{"formula": "scheelite-type bismuth(III) arsenate", "case": "-0.5% biaxial strain in the (110) plane", "xc": "LDA", "strain energy per atom [meV atom⁻¹]": 0.406, "mean in-plane normal stress in the tension-positive convention [GPa]": -1.026}